First-principles data

According to r2SCAN+rVV10, a free-standing (210) slab of antipolar orthorhombic (Pbca) HfO2 with 3 cation layers (Miller indices referred to a 10.0 × 5.2 × 5.0 Å cell, clean surface) (remark: not checked against measurements; it may have no barrier to the lower form; only metastable) has a magnitude of the cation off-centring relative to the anions, perpendicular to the surface, at the centre of the film of 0.057 Å.